Computed values

Compound, Space group, System, Theory, Calculated minimum direct band gap [eV]
InAl2N3, Cc, "(010) surface, 14.6 Å film", r2SCAN+D3(BJ), 1.957